Calculated properties

When SrRu2Ge2B (space group P4/mmm) is calculated with r²SCAN (remark: metallic, and in good metals electrons carry most of the heat), the electronic thermal conductivity at 300 K from the Wiedemann–Franz law (PBEsol) is 19 W/mK, the bulk/shear modulus ratio is 1.44, the v$_l$ is 5.78 km/s, the shear sound velocity is 3.47 km/s, the mean acoustic wave velocity is 3.84 km/s, the θ$_D$ is 449 K and the theoretical minimum κ$_L$ is 1.1 W/mK.